We ran LAK on r²SCAN geometries on an O atom (bonded to 1 In, 1 Ga and 2 Zn at 1.85 to 2.35 Å) in a-InGaZnO<sub>4</sub> obtained at a quenching rate of 3 K ps⁻¹ (undefected host, quenched structure no. 7) (remark: such values missed their lab check; a learned potential made the glass) and found that its C_Q (e²qQ/h) of ¹⁷O is -2.68 MHz.